Within PBEsol on HSE06 geometries, Ag on Ga's site in zinc-blende GaAs (F-43m) (charge -1, spin 1/2, about C1 symmetry, nucleus: As with 3 Ga at 2.42 to 2.44 Å and 1 Ag at 2.55 Å, with the most spin) (remark: sensitive to the k-mesh; rough, as it's sensitive to the k-mesh) is found to have a ⁷⁵As NQCC of 17.1 MHz.
polar orthorhombic (Pca21) ZrO2 with Ga on 6.25% of the cation sites and compensating vacancies on 1.56% of the O sites ((111) film at +3% biaxial strain, one quasi-random Zr30Ga2O63 cell, uniform polarization reversal through the tetragonal structure) was studied in HSE06 on r2SCAN+rVV10 geometries (remark: not checked against measurements; the polar phase is strongly distorted; the tetragonal structure is distorted; the reversed state isn't stable), where its barrier to reach the tetragonal phase equals 11.0 meV per formula unit.
A Zn atom (bonded to 3 O and 1 H; to 4 O without the defect; 2.10 Å from the defect) at an O vacancy holding one H (charge +1; as H on metal; the missing O was bonded to 1 Ga and 3 Zn; nearest metals Ga at 1.9 Å, Zn at 2.1 Å, Zn at 2.7 Å, Ga at 2.8 Å and Zn at 3.1 Å) in amorphous GaZnO_x (Ga/Zn = 1/1) was studied in LAK on r2SCAN geometries (remark: such values missed their lab check; a learned potential made the glass), where its zinc-67 quadrupolar coupling C_Q equals 49.7 MHz.
the reaction AlH3(N(CH3)3)* → AlH2(N(CH3)3)* + H* on Al-terminated γ-TiAl(110) precovered with 8.8 CH3 per nm² (simulation cell of 1.37 nm² in the surface plane) was studied in optB88-vdW//rev-vdW-DF2 (remark: the same calculation in rev-vdW-DF2 missed its lab check on clean surfaces' barriers; the surface itself rearranges; counts from the reactant's rearranged layer; the search may have missed a lower arrangement of the layer; may include a further rebuilding of the surface; the layer is metastable), where its energy of the activated complex relative to the reactant in the gas phase equals -0.69 eV and its change in apparent activation energy relative to the clean surface, both measured from the gas phase equals 0.85 eV.
The reaction Si-N + HCl → Si-Cl + H-N of one molecule with one Si-N bond in amorphous Si$_4$O$_5$N$_2$ network (attack on the Si of an SiN4 unit at one 1.62 Å bond chosen for a low saddle point, leaving N shared by 2 Si with a bridging angle of 142°) was studied in r2SCAN+rVV10 (remark: barely checked against measurements; a learned potential made the glass; probably about 0.2 eV too low, to judge by coupled cluster on molecules; the attacked bond doesn't fully break), where its transition-state energy relative to the gas-phase molecule and pristine glass equals -0.41 eV.
The (211) surface of SrO (Fm-3m) (15.8 Å slab, with a stepped cut in a cell of 7.30 × 8.94 Å, for the outermost Sr atom) was studied in r²SCAN (remark: may depend on the slab's thickness), where its Bader effective charge Q equals 1.47 e and its shortest Sr-O interatomic distance equals 2.256 angstrom.
Within r2SCAN on HSE06 geometries, Mo at the Al position in aluminum nitride (charge +2, spin 1/2, about Cs symmetry, nucleus: N with 1 Mo at 1.95 Å and 3 Al at 1.96 Å, 1.95 Å from the atom with the most spin) is found to have an e²Qq/h (¹⁴N) of -0.81 MHz and a site spin magnetisation (Voronoi-cell integration) of 0.056 electrons.
Within optB88-vdW//rev-vdW-DF2, the elementary step CH$_3$OH* → CH$_3$* + OH* on the Mo(110) surface precovered by acetylacetonate (2.3 per nm²) (1.75 nm² cell, acac: acetylacetonate) (remark: not checked against measurements; the layer rearranges into a lower form than its reference; the layer has a lower arrangement that the search missed) is found to have an energy of reaction with all species adsorbed separately of -1.69 eV.